Simulation summary

a regular C-C bond with an additional F near the polar 4H-SiC/SiO2 interface (model 4) (1.1 Å into the 4H-SiC from interface 1, the Si face, (0001), of 4H-SiC against SiO2) was studied in TASK (remark: one site in one model; a metastable level in HSE06; the passivant doesn't stay bonded at the defect; the defect moves or rebonds away from this site; the same calculation in HSE06 missed its lab check), where its transition level above valence band of 4H-SiC (+1/0) equals 1.27 eV.